[PBE+SOC] HfSSe, atomically thin sheet: valence band maximum below the vacuum level = 5.58 eV
[BLYP] TaNbCN (P4/mmm), +2.4% biaxial strain in the (100) plane: electronic DOS in a window of about ±0.2 eV centered on the Fermi energy = 0.447 states/eV per atom, ⟨vF⟩ = 7.540 10⁵ m/s, energy difference ΔE with respect to the unstrained lattice = 20.71 meV atom⁻¹, average of the two in-plane principal stresses (tension taken as positive) = 11.77 GPa
[MACE-MPA-0 (machine-learned potential)] Ti3CuAl2 (P2/m, no. 10): average volume per atom = 15.6 Å3/atom
[GGA-PBEsol] Li2MnO3 (C2/m) (remark: not the ground state): ρ = 2.806 g cm⁻³, nearest-neighbor distance averaged over all atoms = 1.790 Å, a-axis lattice constant = 9.516 Å, lattice parameter b = 5.561 Å, c-axis length = 5.452 Å, lattice angle β of the conventional cell = 106.6 ° [expt.: Li2MnO3 (monoclinic C/2m, C2/m): density = 3.868 g/cm³ (powder, pycnometry)]
[CHGNet 0.3.0+D3(BJ) (machine-learned potential)] Sc2InN3 (P-3m1, no. 164), uniaxial strain ∥ [0001]: -1%: average volume per atom = 11.5 Å3/atom
[PBE+D3(BJ)] NbW2MoSe8 (Imm2, no. 44): average volume per atom = 20.0 Å3/atom
[DFT-LDA] Bi2Te3, atomically thin sheet, under an in-plane biaxial strain of +1.5%: theoretical direct band gap = 1.255 eV
[GGA-PBEsol] Ga2Al3Sb4As (Imm2): average volume per atom = 27.7 Å3/atom